At the DFT-r2SCAN level, RbAu2As [I41/amd, no. 141] shows an E_f of -0.37 eV atom⁻¹.
According to r2SCAN+U, MnSiF6 [P63/m, no. 176] has an E_f of -3.26 eV atom⁻¹.
At the r2SCAN+D4 level, Si2NHCl6 [Cm, no. 8] shows an E_f of -1.31 eV atom⁻¹.
At the DFT-r2SCAN level, NaCaP [P4/nmm, no. 129] shows an E_f of -0.96 eV atom⁻¹.
At the DFT-r2SCAN level, Na5AuI4 [I4/mmm, no. 139] shows an E_f of -1.20 eV atom⁻¹.
According to DFT-r2SCAN, Sr2InTaO6 [I4/m] has an E_f of -2.97 eV atom⁻¹.
According to r2SCAN+rVV10, HgScBr3 [P-3, no. 147] has an E_f of -1.52 eV atom⁻¹.
At the DFT-r2SCAN level, Cr4ZnSb4Te [P3m1] shows an E_f of -0.20 eV atom⁻¹.
At the r2SCAN+U level, Ni9O10 [P-1, no. 2] shows an E_f of -1.14 eV atom⁻¹.
At the r2SCAN+D4 level, N2TeS3 [Pnma] shows an E_f of 0.49 eV atom⁻¹.
According to DFT-r2SCAN, Ba2AuAs [P21/m] has an E_f of -1.12 eV atom⁻¹.
According to r2SCAN+rVV10, NaNbV2O8 [C2/m] has an E_f of -2.63 eV atom⁻¹.